Simulation summary

r2SCAN gives an O atom (bonded to 2 Ga and 1 Zn; 3.26 Å from the defect) at interstitial H (charge +1; as a hydroxyl; nearest metals Zn at 2.4 Å, Zn at 2.5 Å, In at 2.7 Å, Ga at 3.5 Å and In at 3.6 Å) in InGaZnO$_{4}$ (amorphous, low density, 5.24 g/cm³) (remark: not checked against measurements; a learned potential made the glass; without the cell's charged background, about 0.2 eV higher per unit of positive charge; with the core hole its sign may differ) an initial-state contribution to the O 1s binding energy shift from the average over O atoms in the defect-free film of 0.16 eV and a defect-induced initial-state shift in the O 1s binding energy of the same atom of 0.11 eV.